Simulation summary

compound	symmetry	method	result
BaAu2Ga6	#123	r2SCAN meta-GGA	Bader partial charge averaged over Ba sites 1.33 e; Bader partial charge averaged over Au sites -0.88 e; Bader partial charge averaged over Ga sites 0.07 e
FeNi2Cu	#123	r2SCAN meta-GGA	ρ × λ (worst axis) 10.8 ×10⁻¹⁶ Ω m²; charge-current spin polarization Pj 39 %